Simulation summary

## GaN, Mn-Mg pair (Mn_Ga–Mg_Ga), charge +1, spin 1, about Cs symmetry, nucleus: Ga with 4 N at 1.93 to 2.02 Å, 3.2 Å from the atom with the most spin, mean of 2 alike
DD-PBE0 on HSE06 geometries results
⁶⁹Ga quadrupolar coupling constant CQ: 26.9 MHz
integrated spin magnetization in the atom's Voronoi volume: 0.010 electrons